crystal  symmetry  method  result
V2RhC  R-3m  r²SCAN  V 3d electron count per atom (filled states) 3.8; occupied V 3d band center relative to the Fermi level -2.84 eV; Rh 4d electron count per atom (filled states) 8.2; occupied Rh 4d band center relative to the Fermi level -2.93 eV; C 2p electron count per atom (filled states) 3.3; occupied C 2p band center relative to the Fermi level -4.83 eV
Rb3Y(IO3)6  P-1, #2  r²SCAN  I–O nearest-neighbor distance 1.80 Å; Y–O nearest-neighbor distance 2.20 Å; Rb–O nearest-neighbor distance 2.81 Å
Zr2NbPt  P4/mmm, #123  r²SCAN  computed E_g^SOC 0.00 eV
CaPb2O2Br2  C2/m, #12  r²SCAN+rVV10  hole mass 13° off the ab-plane normal 1.7 m_0; hole effective mass along b 2.8 m_0; hole effective mass at 13° from the a axis 32 m_0